First-principles data

r2SCAN predicts that an O atom (bonded to 1 In, 1 Ga and 1 Zn; 2.45 Å from the defect) at an O vacancy holding two H (charge 0; as two H on metals; the missing O was bonded to 2 In and 2 Zn; nearest metals Zn at 1.8 Å, Zn at 2.0 Å, In at 2.2 Å, Ga at 3.4 Å and Ga at 3.5 Å) in InGaZnO4 (amorphous, quench rate = 270 K/ps) (remark: such values missed their lab check; a learned potential made the glass; includes a lasting rearrangement of the glass; the sign means little, as η is near 1) has an electric quadrupole coupling constant C_Q of the O-17 nucleus of 4.18 MHz and a quadrupole asymmetry parameter η of 0.93.